HSE06 on r²SCAN geometries predicts that an H atom (neighbours In at 1.86 Å (which has 4 O), In at 2.34 Å (5 O); nearest O at 2.83 and 2.90 Å) at interstitial H (charge -1; as H on metal; nearest metals In at 1.9 Å, In at 2.3 Å, Ga at 3.2 Å, In at 3.2 Å and In at 3.3 Å) in a-InGaZnO4 (low density, 5.53 g/cc) (remark: such values missed their lab check, which had only other elements; a learned potential made the glass; usually not the lowest form at this charge) has an electric quadrupole coupling constant C_Q of the ²H nucleus of 0.049 MHz and an electric field gradient asymmetry parameter of 0.12. DFT-r2SCAN gives an In atom (neighbours O at 2.13, 2.13, 2.14 and 2.22 Å; H at 1.75 Å; nearest metal In at 3.31 Å; 1.75 Å from the defect) at interstitial H (charge -1; as H on metal; nearest metals In at 1.8 Å, Ga at 2.7 Å, In at 2.9 Å, Ga at 3.3 Å and Ga at 3.7 Å) in amorphous oxide with a metal composition of In:Ga:Zn = 2:2:1 (remark: such values missed their lab check, which had only other elements; a learned potential made the glass; usually not the lowest form at this charge; includes a lasting rearrangement of the glass) a ¹¹⁵In quadrupolar coupling constant C_Q of -300 MHz and an electric field gradient asymmetry parameter of 0.69. harmonic transition-state theory on r²SCAN+rVV10//rev-vdW-DF2 predicts that the elementary step MoO2(NH)Br* + H* → MoO2(NH)* + HBr* on β-Mo2N(001) with mixed Mo/N termination (remark: the same calculation in rev-vdW-DF2 missed its lab check on barriers; the program warned about an electronic state; only an estimate, as no saddle converged) has a log10 of the forward rate constant in s⁻¹ at 200 °C, per site at unit coverages of -17.9, a log10 of the forward rate constant in s⁻¹ at 300 °C, per site at unit coverages of -12.2 and a log10 of the forward rate constant in s⁻¹ at 400 °C, per site at unit coverages of -8.1. ωB97M-V/SMD//B3LYP-D4 gives Si-Ge bond breaking by HF(aq) in SiGe modeled as a Si(OH)3-GeH3 cluster (with 3 extra explicit water molecules and 1 M etchant, via an associative route) (remark: this method missed its lab check; the change with temperature is unreliable; ωB97M-V's barriers for Ge and SiGe are far above those from measured etch rates) a Δ‡G at 80 °C (greatest increase from the reactants or any preceding local minimum) of 64.1 kJ/mol and a log10 of the reaction rate per bond in 1/s from the Eyring equation at 80 °C with 1 M etchant of 3.4.